| Crystal | Symmetry | Functional | Result | measured |
|---|---|---|---|---|
| Ba3Ag4As4 | Immm | r2SCAN+rVV10 | field gradient Vzz (Ag) 2.20 ×10²¹ V/m²; field gradient's asymmetry (Ag) 0.66 | - |
| Pd3Ag2Au | P21/m | r²SCAN | absorption of a small sphere in water (400 to 700 nm) 21 μm²/μm³; absorption of a small sphere in water (700 to 1350 nm) 5.4 μm²/μm³ | - |
| Rb5GaI6 | C2/m | r2SCAN+rVV10 | nearest neighbours (Ga–I) 3.41 Å; nearest neighbours (Rb–I) 3.59 Å | - |
| HgSn2As2 | R-3m | r2SCAN+rVV10 | resistivity times mean free path along worst axis 24.7 ×10⁻¹⁶ Ω m² | - |
| Ba3Au4Sn4 | Immm | r²SCAN | interband ε2 (0.5 eV) 45; interband ε2 (0.75 eV) 45; interband ε2 (1 eV) 31; interband ε2 (1.25 eV) 25; interband ε2 (1.5 eV) 21; interband ε2 (2 eV) 12 | - |
| BaLaB12 | P4/mmm | r²SCAN | states at the Fermi level 0.081 per eV per atom | - |
| MgZr4Co2In4 | P2/m | r²SCAN | mean Bader charge (Mg) 1.30 e; mean Bader charge (Zr) 1.22 e; mean Bader charge (Co) -1.31 e; mean Bader charge (In) -0.89 e | - |
| Y6PtAs2Te3 | C2/m | r2SCAN+rVV10 | states at Fermi level with spin-orbit coupling 0.48 per eV per atom | - |
| C9H9N3O5 | P-1 | r2SCAN+rVV10 | nearest neighbours (H–N) 1.02 Å; nearest neighbours (C–H) 1.08 Å; nearest neighbours (O–N) 1.22 Å; nearest neighbours (C–O) 1.24 Å; nearest neighbours (C–C) 1.38 Å | - |
| CsInNbCl6 | C2/c | r2SCAN+rVV10 | quadrupole coupling size (In) 120 MHz; highest NQR line (In) 18.6 MHz; field gradient Vzz (Nb) 11.1 ×10²¹ V/m²; field gradient's asymmetry (Nb) 0.18; quadrupole coupling size (Nb) 85.9 MHz; highest NQR line (Nb) 14.3 MHz | - |
| Y2Zn2Sn | Cmmm | r²SCAN | resistivity times mean free path along worst axis 24.6 ×10⁻¹⁶ Ω m² | - |
| C8H5NO5 | P21/c | r2SCAN+rVV10 | electrons per atom (filled shells, N 2p) 1.9; band centre from the valence band top (filled shells, N 2p) -8.06 eV | - |
| Ca2NiNbO6 | P21/m | HSE06 | calculated least direct gap 0.66 eV | - |
| MgZnS2 | Cm | r²SCAN | nearest neighbours (Zn–S) 2.33 Å; nearest neighbours (Mg–S) 2.42 Å | - |
| NiCoSe2 | P-4m2 | r2SCAN + spin-orbit coupling | orbital moments (spins along c, Co) 0.072 μB; orbital moments (spins along b, Co) 0.089 μB | - |
| Pb4TeSe3 | Cmmm | r2SCAN+rVV10 | energy of formation -0.61 eV per atom | - |
| H2O (water) | C2221 | r2SCAN+rVV10 | electron mass (along a) 0.56 m_e; electron mass (along b) 0.56 m_e; electron mass (along c) 0.57 m_e | - |
| SrZn6Ga2 | P4/mmm | r²SCAN | wavelength (dip in reflectance) 690 nm; reflectance (dip in reflectance) 60 % | - |
| TiNi4Ga | C2/m | r²SCAN | reflectance (450 nm) 59 %; reflectance (550 nm) 54 %; reflectance (633 nm) 51 %; reflectance (650 nm) 51 % | - |
| Tl4PaS4 | C2/m | r2SCAN+rVV10 | energy above hull 0.0 meV/atom; cohesive energy 4.15 eV/atom; density 7.73 g/cm³; formation energy with spin-orbit coupling -0.912 eV/atom | - |
| KCu(SO4)2 | C2/m | r2SCAN shifted to the HSE06 gap | calculated onset above band gap 0.18 eV; onset of direct absorption at 10 per μm 2.07 eV; efficiency of an ideal solar cell 0.5 μm thick by direct absorption 21.5 % | - |
| NaMnCrCl6 | P-31c | HSE06 | calculated least direct gap 3.36 eV | - |
| Zr6Co5Rh | Cmmm | r²SCAN | states at the Fermi level 0.58 per eV per atom | - |
| HfCl4 | C2/c | r2SCAN+rVV10 | energy above hull 0.0 meV/atom; cohesive energy 4.55 eV/atom; density 3.97 g/cm³; formation energy with spin-orbit coupling -2.164 eV/atom | HfCl4 (P2/c): cohesive energy 4.33 eV per atom (heats of formation), density 3.9 g/cm³, formation enthalpy -237 kcal/mol (298 K) |
| HfH2Po | R3m | r²SCAN | r2SCAN gap without the coupling 0.35 eV | - |
| C7H6BrCl | Pna21 | r2SCAN+rVV10 | field gradient Vzz (Br) 72.8 ×10²¹ V/m²; field gradient's asymmetry (Br) 0.08; quadrupole coupling size (Br) 543 MHz; highest NQR line (Br) 272 MHz; field gradient Vzz (Cl) 33.9 ×10²¹ V/m²; field gradient's asymmetry (Cl) 0.03 | - |
| La6Ge2Sb3Te | C2/m | r2SCAN+rVV10 | states at Fermi level with spin-orbit coupling 0.47 per eV per atom | - |
| BaAgP | Cmcm | r2SCAN+rVV10 | field gradient Vzz (P) -4.15 ×10²¹ V/m²; field gradient's asymmetry (P) 0.62 | - |
| KVO2F2 | P21/m | r²SCAN | volume 14.8 Å³ per atom | - |
| In3Te | Imm2 | r2SCAN+rVV10 | calculated band gap 0.00 eV | - |
| C7H8ClCuN3O2 | P-1 | r2SCAN+rVV10 | mean Bader basin volume (Cu) 10.8 Å³; mean Bader basin volume (C) 8.1 Å³; mean Bader basin volume (O) 16.2 Å³; mean Bader basin volume (N) 12.6 Å³; mean Bader basin volume (H) 5.3 Å³; mean Bader basin volume (Cl) 29.0 Å³ | - |
| Na2Cd2TeO6 | C2/m | r2SCAN shifted to the HSE06 gap | onset of direct absorption at 1 per μm 3.98 eV; calculated onset above band gap 0.84 eV; onset of direct absorption at 10 per μm 4.77 eV; direct absorption at 589 nm 0.00 per μm; efficiency of an ideal solar cell 0.5 μm thick by direct absorption 0.4 % | - |